Simulation summary

compound, symmetry, system, experimental value, method, remark, result
GeSb2S2Te2, Pmm2, -, -, TM, doubtful: it includes the strain energy of another functional's geometry, formation energy per atom -0.07 eV/atom
LaY2O4I, P4/mmm, keeping the LaBi2O4I lattice, -, GW (G0W0@r2SCAN), -, computed minimum direct energy gap 3.454 eV
KAgO2, Pmmm, -3% biaxial strain in the (001) plane, -, DFT (r2SCAN), doubtful, hole effective mass (harmonic mean over directions) 1.697 m0
GeH3Cl, Cmc21, ε_biax = -2% in the (001) plane, -, rVV10, -, computed minimum direct energy gap 4.312 eV
BaCa2Cu2Ga2, R-3m, -, -, PET-OMat-S (machine-learned potential), -, Hill-averaged shear modulus G_H 15.20 GPa; polycrystalline Young's modulus (Hill) 39.44 GPa; C11 66.04 GPa; C12 35.58 GPa; C13 18.92 GPa; C33 35.98 GPa
C6H6N2O4S, Cc, +2.25% shear deformation between [001] and [010], -, GLLB-SC, doubtful, effective mass of electrons 7.59 m0
TlCdCrCl6, P312, -, -, rMS-RPBEl, doubtful: it includes the strain energy of another functional's geometry, formation energy per atom -1.03 eV/atom
AcRuCoO6, P312, ε_biax = -3% in the (10-10) plane, -, DFT (PBEsol), -, atomic volume 12.5 A^3/atom
Fe5CoGa2, Pbam, -, -, LAK, -, N(E) within ~0.4 eV of E_F 0.403 states/eV per atom; spin polarization around the Fermi energy -24.92 %; max. atomic spin moment m_s 2.823 Bohr magnetons
BaTiV2O8, P-3m1, -, -, DFT (PBEsol), -, lowest optical phonon frequency at Γ (imaginary shown as negative) 27.01 cm⁻¹; ⟨ε_∞⟩ 4.702; orientationally averaged refractive index in the long-wavelength limit 2.168; birefringence (n_e − n_o) -0.163
Na2ZnSiSe4, I-4, -, -, AM05, doubtful: it includes the strain energy of another functional's geometry, formation energy per atom -0.79 eV/atom
LiLuF4, I41/a, -, "band gap 10.4 eV (scheelite, single crystal)", hybrid DFT (HSE06), -, computed electronic band gap 10.06 eV
Sc5YN6, P4/mmm, -, -, WC, doubtful: it includes the strain energy of another functional's geometry, formation energy per atom -2.03 eV/atom
CrOCl, -, "isolated sheet, +0.5% in-plane uniaxial strain perpendicular to the shortest lattice vector", -, hybrid DFT (HSE06), -, VBM depth below vacuum 7.70 eV
LiAgCrO4, I-4, -, -, PBEsol+DMFT, -, computed electronic band gap 1.19 eV
Mg3WCu12, P4/mmm, -, -, SevenNet-l3i5 (machine-learned potential), -, formation energy per atom 0.07 eV/atom
CsRbSnI6, P42/mmc, -, -, DFT (PBEsol), -, formation energy per atom -1.12 eV/atom
LuGe, Cmcm, -, -, PET-MAD-S 1.6 (machine-learned potential), -, bulk modulus B 90 GPa
CaMgS2, Pmmn, -, -, HSEsol, -, computed electronic band gap 2.88 eV
CeIrAl4Ga2, P4/mmm, keeping the CeIrAl4Si2 lattice, -, rVV10, "doubtful: a missing or small moment may come from starting with too little spin, or none", N(E) within ~0.2 eV of E_F 0.797 states/eV per atom
2H delafossite AgAlO2, -, -, -, MS-PBEl, -, effective mass of electrons 0.49 m0
Ti2S3Se, Pm, -, -, rev-vdW-DF2, -, formation energy per atom -1.39 eV/atom
Ru2CoSi, F-43m, keeping the Fe2CoSi lattice, -, DFT (PBEsol), -, total magnetic moment per atom 0.42 μB/atom
Ba3As2P, P-62m, -, -, AM05, -, hole effective mass (harmonic mean over directions) 0.626 m0